First-principles data

CsPt(SO4)2 (P-1, triclinic); r²SCAN; highest phonon frequency 1323 cm-1; highest longitudinal phonon frequency at gamma 1323 cm-1
BaInAlF6 (P3m1); r²SCAN; highest phonon frequency 648 cm-1; highest longitudinal phonon frequency at gamma 648 cm-1; mean phonon frequency 253 cm-1; Debye temperature of the mean phonon frequency 486 K; widest phonon gap 110 cm-1; zero point energy 47.1 meV/atom
Zr3O (R-3c, rhombohedral); r²SCAN; highest phonon frequency 438 cm-1; mean phonon frequency 231 cm-1; Debye temperature of the mean phonon frequency 442 K; widest phonon gap 137 cm-1; zero point energy 42.9 meV/atom; isochoric specific heat at 298 K 0.305 J/(g K)
Nd3MnGaS7 (P6_3, hexagonal); r²SCAN; highest phonon frequency 392 cm-1; highest longitudinal phonon frequency at gamma 392 cm-1; mean phonon frequency 191 cm-1; Debye temperature of the mean phonon frequency 366 K; widest phonon gap 42 cm-1; zero point energy 35.5 meV/atom
L21 SmAg2In; r²SCAN; highest phonon frequency 146 cm-1; mean phonon frequency 91 cm-1; Debye temperature of the mean phonon frequency 176 K; widest phonon gap 0 cm-1; zero point energy 17.0 meV/atom; isochoric specific heat at 298 K 0.204 J/(g K)
YSAG (yttrium scandium aluminum garnet); r²SCAN; highest phonon frequency 834 cm-1; mean phonon frequency 404 cm-1; Debye temperature of the mean phonon frequency 776 K; widest phonon gap 50 cm-1; zero point energy 75.2 meV/atom; isochoric specific heat at 298 K 0.573 J/(g K)
Ba2Zn2As3 (C2/m, monoclinic); r²SCAN+rVV10 (remark: may be too low, without LO-TO splitting); highest phonon frequency 238 cm-1
Sr3BiO3Cl3 (Pnma, orthorhombic); r²SCAN; highest phonon frequency 622 cm-1; highest longitudinal phonon frequency at gamma 622 cm-1; mean phonon frequency 206 cm-1; Debye temperature of the mean phonon frequency 395 K; widest phonon gap 85 cm-1; zero point energy 38.3 meV/atom
Sr3SbN (P63/mmc); r²SCAN+rVV10; highest phonon frequency 541 cm-1; mean phonon frequency 165 cm-1; Debye temperature of the mean phonon frequency 317 K; widest phonon gap 91 cm-1; zero point energy 30.7 meV/atom; isochoric specific heat at 298 K 0.290 J/(g K)
Ba3Nb2O2(PO4)4 (P-1, triclinic); r²SCAN; highest phonon frequency 1184 cm-1; highest longitudinal phonon frequency at gamma 1184 cm-1; mean phonon frequency 448 cm-1; Debye temperature of the mean phonon frequency 859 K; widest phonon gap 176 cm-1; zero point energy 83.3 meV/atom
GdNiBi (F-43m, cubic); r²SCAN (remark: may be too low, without LO-TO splitting); highest phonon frequency 160 cm-1
Cs2S2O3·H2O (C2/m, monoclinic); r²SCAN; highest phonon frequency 3543 cm-1; highest longitudinal phonon frequency at gamma 3535 cm-1; mean phonon frequency 594 cm-1; Debye temperature of the mean phonon frequency 1139 K; widest phonon gap 1797 cm-1; zero point energy 110.4 meV/atom
orthorhombic lead hafnate (Pbam, orthorhombic); r²SCAN; highest phonon frequency 800 cm-1; mean phonon frequency 271 cm-1; Debye temperature of the mean phonon frequency 519 K; widest phonon gap 36 cm-1; zero point energy 50.3 meV/atom; isochoric specific heat at 298 K 0.241 J/(g K)
CsRe(H3PO4)(HPO4)2 (P-1, triclinic); r²SCAN; highest phonon frequency 3351 cm-1; highest longitudinal phonon frequency at gamma 3351 cm-1; mean phonon frequency 736 cm-1; Debye temperature of the mean phonon frequency 1411 K; widest phonon gap 1375 cm-1; zero point energy 136.8 meV/atom
RbAl(NH2)4 (P4/n, tetragonal); r²SCAN+rVV10; highest phonon frequency 3553 cm-1; mean phonon frequency 1109 cm-1; Debye temperature of the mean phonon frequency 2128 K; widest phonon gap 1831 cm-1; zero point energy 206.3 meV/atom; isochoric specific heat at 298 K 1.00 J/(g K)
RbNaS (P4/nmm, tetragonal); r²SCAN+rVV10; highest phonon frequency 279 cm-1; highest longitudinal phonon frequency at gamma 279 cm-1; mean phonon frequency 141 cm-1; Debye temperature of the mean phonon frequency 271 K; widest phonon gap 0 cm-1; zero point energy 26.2 meV/atom
YBi2WO8 (Cmmm, orthorhombic); r²SCAN (remark: has imaginary modes; may be too low, without LO-TO splitting); highest phonon frequency 794 cm-1
MnVF4 (Cmmm, orthorhombic); r²SCAN+U; highest phonon frequency 525 cm-1; highest longitudinal phonon frequency at gamma 524 cm-1; mean phonon frequency 264 cm-1; Debye temperature of the mean phonon frequency 507 K; widest phonon gap 0 cm-1; zero point energy 49.1 meV/atom
AgInW2O8 (silver indium tungstate) (C2/c, monoclinic); r²SCAN; highest phonon frequency 909 cm-1; highest longitudinal phonon frequency at gamma 904 cm-1; mean phonon frequency 364 cm-1; Debye temperature of the mean phonon frequency 697 K; widest phonon gap 27 cm-1; zero point energy 67.6 meV/atom
CrO(SeO4) (P-1, triclinic); r²SCAN; highest phonon frequency 952 cm-1; highest longitudinal phonon frequency at gamma 935 cm-1; mean phonon frequency 415 cm-1; Debye temperature of the mean phonon frequency 796 K; widest phonon gap 94 cm-1; zero point energy 77.2 meV/atom
monoclinic FeNbO4 (P2/c); r²SCAN+U; highest phonon frequency 822 cm-1; mean phonon frequency 376 cm-1; Debye temperature of the mean phonon frequency 721 K; widest phonon gap 0 cm-1; zero point energy 69.9 meV/atom; isochoric specific heat at 298 K 0.529 J/(g K)
Ba6Y2W3O18 (R-3m, rhombohedral); r²SCAN; highest phonon frequency 851 cm-1; mean phonon frequency 299 cm-1; Debye temperature of the mean phonon frequency 574 K; widest phonon gap 85 cm-1; zero point energy 55.7 meV/atom; isochoric specific heat at 298 K 0.319 J/(g K)
CaZn2 (Imma, orthorhombic); r²SCAN; highest phonon frequency 206 cm-1; mean phonon frequency 132 cm-1; Debye temperature of the mean phonon frequency 252 K; widest phonon gap 0 cm-1; zero point energy 24.5 meV/atom; isochoric specific heat at 298 K 0.422 J/(g K)
m = 4 monophosphate tungsten bronze W2O4(PO4); r²SCAN+U (remark: has imaginary modes; may be too low, without LO-TO splitting); highest phonon frequency 1124 cm-1